DFT results

DFT (r2SCAN) predicts that Zn4HgSTe4 [R3m, no. 160] (uniaxial strain ε = -0.5% along [1-100]) has an energy relative to the unstrained structure of 0.123 meV atom⁻¹ and a uniaxial tensile stress (negative in compression) of -0.284 GPa. DFT (r2SCAN) gives Na3TeF [Pm-3m, no. 221] (under biaxial strain of -2.4% in the (001) plane, other dimensions fixed) an energy relative to the unstrained structure of 6.496 meV atom⁻¹ and a ⟨σ∥⟩ (tension positive) of -2.274 GPa. PET-OMat-S (machine-learned potential) gives rutile tin dioxide (under biaxial strain of +3.6% in the (110) plane, other dimensions fixed) an energy relative to the unstrained structure of 43.86 meV atom⁻¹ and a ⟨σ∥⟩ (tension positive) of 14.07 GPa. DFT (PBEsol) predicts that Cs3Ag2Cl2Br3 [I4/mmm] (-1% uniaxial strain along [110]) has an energy relative to the unstrained structure of 0.396 meV atom⁻¹ and a uniaxial tensile stress (negative in compression) of -0.363 GPa. PET-OMat-S (machine-learned potential) predicts that AlB7N8 [P3m1] (+1% biaxial strain in the (0001) plane) has an energy relative to the unstrained structure of 3.491 meV atom⁻¹ and a ⟨σ∥⟩ (tension positive) of 8.368 GPa. r2SCAN+D3(BJ) predicts that Hf2Sn3S10 (hafnium tin sulfide) [P-3m1, no. 164] (+3.6% shear, axes [11-20] and [0001]) has an energy relative to the unstrained structure of 0.851 meV atom⁻¹ and a shear stress of 0.329 GPa. SevenNet-0 (machine-learned potential) predicts that ZrMnCoGe [F-43m] (+3% biaxial strain in the (001) plane, other dimensions held) has an energy relative to the unstrained structure of 17.77 meV atom⁻¹ and a ⟨σ∥⟩ (tension positive) of 6.138 GPa. PET-MAD-S 1.6 (machine-learned potential) gives Pb2SeTe [Pmm2, no. 25] (uniaxial strain ε = +0.8% along [010]) an energy relative to the unstrained structure of 0.552 meV atom⁻¹ and a uniaxial tensile stress (negative in compression) of 0.689 GPa. DFT (r2SCAN) predicts that A15 niobium-germanium (uniaxial strain ε = +1.5% along [001]) (remark: doubtful) has an energy relative to the unstrained structure of -1.728 meV atom⁻¹. DFT (PBEsol) gives ScGa2AlN4 (scandium gallium aluminum nitride) [Pmm2, no. 25] (uniaxial [100] strain of +3%, laterally clamped) an energy relative to the unstrained structure of 10.01 meV atom⁻¹ and a uniaxial tensile stress (negative in compression) of 8.945 GPa. DFT (PBEsol) gives Ba2Nb2O7 [C2/m] (-3% uniaxial strain along [010]) an energy relative to the unstrained structure of 1.081 meV atom⁻¹ and a uniaxial tensile stress (negative in compression) of -0.550 GPa. vdW-DF2 predicts that Cd2MgSeSTe [Cm, no. 8] (under biaxial strain of +3% in the (001) plane) has an energy relative to the unstrained structure of 8.090 meV atom⁻¹ and a ⟨σ∥⟩ (tension positive) of 1.411 GPa. PET-MAD-S 1.6 (machine-learned potential) predicts that tetragonal strontium molybdate (under biaxial strain of +3% in the (100) plane) has an energy relative to the unstrained structure of 8.147 meV atom⁻¹ and a ⟨σ∥⟩ (tension positive) of 2.932 GPa. PET-OMat-S (machine-learned potential) predicts that WC-type tantalum carbide (+2.25% shear, axes [11-20] and [1-100]) has an energy relative to the unstrained structure of 2.580 meV atom⁻¹ and a shear stress of 3.271 GPa. DFT (PBEsol) gives CsRbBi2S4 (cesium rubidium bismuth sulfide) [C2, no. 5] (+1.2% shear, axes [100] and [010]) an energy relative to the unstrained structure of 0.102 meV atom⁻¹ and a shear stress of 0.079 GPa. PET-MAD-S 1.6+D3(BJ) (machine-learned potential) predicts that BeGaAlTe4 (beryllium gallium aluminum telluride) [I-4, no. 82] (under biaxial strain of +1.6% in the (001) plane, other dimensions fixed) has an energy relative to the unstrained structure of 3.837 meV atom⁻¹ and a ⟨σ∥⟩ (tension positive) of 1.301 GPa. r2SCAN+D3(BJ) predicts that BiSrAsO6 [P312, no. 149] (under biaxial strain of +2.4% in the (0001) plane) has an energy relative to the unstrained structure of 14.17 meV atom⁻¹ and a ⟨σ∥⟩ (tension positive) of 6.596 GPa. vdW-DF2 predicts that SnHf2SSe5 [P3m1, no. 156] (uniaxial [11-20] strain of +2.4%, laterally clamped) has an energy relative to the unstrained structure of 4.628 meV atom⁻¹ and a uniaxial tensile stress (negative in compression) of 2.194 GPa. AM05 gives magnesium cyanamide [R-3m, no. 166] (+0.75% shear, axes [11-20] and [1-100]) an energy relative to the unstrained structure of 0.100 meV atom⁻¹ and a shear stress of 0.379 GPa. DFT (r2SCAN) predicts that InGaAl2N4 (indium gallium aluminum nitride) [R-3m, no. 166] (under biaxial strain of -1% in the (0001) plane) has an energy relative to the unstrained structure of 3.903 meV atom⁻¹ and a ⟨σ∥⟩ (tension positive) of -6.349 GPa. PET-OMat-S (machine-learned potential) predicts that magnesium orthosilicate [P-3m1, no. 164] (uniaxial strain ε = +1.2% along [11-20]) has an energy relative to the unstrained structure of 0.541 meV atom⁻¹ and a uniaxial tensile stress (negative in compression) of 1.307 GPa. r2SCAN+D3(BJ)-ATM predicts that In3AlAs4 (indium aluminum arsenide) [P3m1, no. 156] (under biaxial strain of +0.75% in the (0001) plane) has an energy relative to the unstrained structure of 1.263 meV atom⁻¹ and a ⟨σ∥⟩ (tension positive) of 0.999 GPa. DFT (LDA) gives Cd5S3Se2 [I-4m2] (+2% uniaxial strain along [001]) an energy relative to the unstrained structure of 0.800 meV atom⁻¹ and a uniaxial tensile stress (negative in compression) of 0.537 GPa. PET-OMAD-S (machine-learned potential) gives NaAg3ZrSe4 (sodium silver zirconium selenide) [P-43m, no. 215] (under biaxial strain of +2% in the (111) plane, other dimensions fixed) an energy relative to the unstrained structure of 4.605 meV atom⁻¹ and a ⟨σ∥⟩ (tension positive) of 1.308 GPa. DFT (PBEsol) gives B5N2P2As [I-4m2, no. 119] (uniaxial strain ε = -3% along [001]) an energy relative to the unstrained structure of 10.44 meV atom⁻¹ and a uniaxial tensile stress (negative in compression) of -11.37 GPa. DFT (LDA) predicts that Hg5MgSe4Te2 [P3m1, no. 156] (under biaxial strain of -1% in the (0001) plane) has an energy relative to the unstrained structure of 1.623 meV atom⁻¹ and a ⟨σ∥⟩ (tension positive) of -0.843 GPa. GFN1-xTB (tight binding) gives GeSi5C2 [Pmm2, no. 25] (uniaxial strain ε = +2.4% along [100]) an energy relative to the unstrained structure of 5.465 meV atom⁻¹ and a uniaxial tensile stress (negative in compression) of 4.476 GPa. SCAN+rVV10 predicts that FrLuSe2 [R-3m] (+1.6% biaxial strain in the (10-10) plane) has an energy relative to the unstrained structure of 3.900 meV atom⁻¹ and a ⟨σ∥⟩ (tension positive) of 1.312 GPa. GFN1-xTB (tight binding) predicts that SnSi3 (tin silicide) [Pmmn, no. 59] (under biaxial strain of -0.75% in the (010) plane) has an energy relative to the unstrained structure of 1.180 meV atom⁻¹ and a ⟨σ∥⟩ (tension positive) of -1.034 GPa. PET-OMat-S (machine-learned potential) predicts that Hf2CN4 [P-3m1] (+1% uniaxial strain along [0001]) has an energy relative to the unstrained structure of 1.057 meV atom⁻¹ and a uniaxial tensile stress (negative in compression) of 2.744 GPa. DFT (PBEsol) predicts that copper indium telluride [I-42d, no. 122] (uniaxial strain ε = -1% along [100]) has an energy relative to the unstrained structure of 0.328 meV atom⁻¹ and a uniaxial tensile stress (negative in compression) of -0.347 GPa. SevenNet-0 (machine-learned potential) predicts that SnPbSSe [R3m, no. 160] (under biaxial strain of -3% in the (0001) plane) has an energy relative to the unstrained structure of 6.212 meV atom⁻¹ and a ⟨σ∥⟩ (tension positive) of -1.178 GPa.